{"compound": "theta-TaN", "space_group": "P-6m2", "system": "(11-20) surface, 5.9 Å film", "method": "PBEsol", "surface energy σ [J/m^2]": 3.38}
{"compound": "Pd2CaAs2", "space_group": "I4/mmm, tetragonal", "system": "(1 0 0) facet, 4.3-Å-thick slab", "method": "PBEsol", "surface energy σ [J/m^2]": 0.84}
{"compound": "Hg2MgSTe2", "space_group": "P3m1, trigonal", "system": "(11-20) facet, 8.9-Å-thick slab", "method": "r²SCAN", "surface energy σ [J/m^2]": 0.18}
{"compound": "Cu2SrN2", "space_group": "P2/m, monoclinic", "system": "(1 1 0) facet, 5.0-Å-thick slab", "method": "PBE", "surface energy σ [J/m^2]": 0.15}